Computed values

otherwise H-saturated Si(001)(2×1), reaction Br* + H* → HBr(g) (recombinative desorption) at the two atoms of one dimer (Si-Br and Si-H), cell cross-section 2.36 nm² parallel to the surface by transition-state theory on HSE06-D3(BJ)//r²SCAN+rVV10 (remark: r2SCAN+rVV10 missed its lab check on barriers; a lower path may exist; the products lie above the transition state) -> log10 of the rate constant of crossing the barrier in s⁻¹ (400 °C) -7.5, log10 of the rate constant of crossing the barrier in s⁻¹ (600 °C) -2.5, log10 of the rate constant of crossing the barrier in s⁻¹ (800 °C) 0.7, log10 of the rate constant of crossing the barrier in s⁻¹ (1000 °C) 2.9
low-quartz SiO$_{2}$ (0001) surface covered with geminal silanols at 9.7 OH groups per nm², etch step (*O)SiCl3 + HCl(g) + H2O(g) → *OH + H2O(g) + SiCl4(g) (HCl breaking the last Si-O back bond, with H2O as the proton's relay; once the site has reacted with 1 HCl), computational cell spanning 1.44 nm² in the surface plane by transition-state theory on RPBE//r²SCAN+rVV10 (remark: r2SCAN+rVV10 missed its lab check on barriers; a lower adsorbed state, with the proton already passed, may exist) -> log10 of the rate constant of crossing the barrier in s⁻¹ (from the adsorbed state, 25 °C) -12.9, log10 of the rate constant of crossing the barrier in s⁻¹ (from the adsorbed state, 250 °C) -2.0, log10 of the rate constant of crossing the barrier in s⁻¹ (from the adsorbed state, 600 °C) 3.9